First-principles data

At the MACE-MPA-0+D3(BJ) (machine-learned potential) level, a two-dimensional structure of orthorhombic Br2N2NbSc in Pmm2 (2 layers) shows a cleavage energy of 0.28 J/m2.

At the PBE level, a sheet of ZrSSe in P63mc (2 layers) (remark: doubtful) shows a CBM depth below vacuum of 5.62 eV.

According to PBE+D3(BJ), monoclinic Bi2Sb2Se3Te3 in Cm has a lattice parameter a of 19.59 angstrom, a cell length b of 4.207 angstrom, a lattice parameter c of 7.282 angstrom, a crystal density of 7.146 g/cm^3, a mean nearest-neighbor separation of 2.938 angstrom and a conventional unit-cell parameter β of 97.15 °.

According to PBE, a (11-20)-oriented hexagonal InS2Ta surface in P-6m2 (6.7 Å film) has an electron work function of 4.24 eV.

At the PBE level, S on the As site (site 2 of 2) in rhombohedral As4Ga7Sb3 in R3 (1 in 8) (remark: doubtful) shows a substitutional energy of -0.12 eV.

According to PBEsol, the neutral Ge self-interstitial in monoclinic AsGePSn in Cm (36-atom cell) has a N(E) within ~0.4 eV of E_F of 0.282 states/eV per atom.

According to PBEsol, Be3Y2As4 in P-6m2 has a formation energy per atom of -0.51 eV per atom.

According to PBEsol, a neutral missing In atom (site 1 of 2) in tetragonal As2GaIn in P-4m2 (24-atom cell) has an average outward relaxation of the first-neighbor shell around the defect of -0.486 angstrom and a largest displacement of a host atom of 0.486 angstrom.

According to PBEsol, a (11-20)-oriented rhombohedral Al2AsSb surface in R3m (6.3 Å film) has a CBM depth below vacuum of 5.02 eV.

According to r2SCAN, tetragonal CdHgTe2 in P-4m2 has a volume per atom of 35.4 Å3/atom.

At the PBE level, ZrGeSi4N8 in Pm shows a volume per atom of 12.0 Å3/atom.

At the r2SCAN level, a (111)-oriented L12 Co3Ta surface in Pm-3m (10.4 Å film) shows a N(E) within ~0.2 eV of E_F of 1.097 states/eV per atom.